First-principles data

With r²SCAN, we obtain for Hf4Fe4Ir2Rh2Al3In [Fmm2] a mean distance from In to its 8 nearest neighbours of 2.738 Å.